First-principles data

| Compound | Space group | Case | Theory | Lateral strain ε_lat parallel to [21̄1̄0] at 1% axial extension [%] | Lateral strain ε_lat parallel to [21̄1̄0] at 2.5% axial extension [%] | Lateral strain ε_lat parallel to [21̄1̄0] at 5% axial extension [%] | Lateral strain ε_lat parallel to [21̄1̄0] at 7.5% axial extension [%] | Lateral strain ε_lat parallel to [21̄1̄0] at 10% axial extension [%] | Lateral strain ε_lat parallel to [21̄1̄0] at 11.2% axial extension [%] |
|---|---|---|---|---|---|---|---|---|---|
| AlN (aluminium nitride) | P6₃mc, No. 186 | ordered substitutional alloy with P occupying 1/8 of the N sites, wurtzite phase, neutral Al₈N₇P cell with P3m1 symmetry, under uniaxial tensile stress in the [0001] direction | DFT-r2SCAN | -0.2 | -0.5 | -0.8 | -1.1 | -1.4 | -1.5 |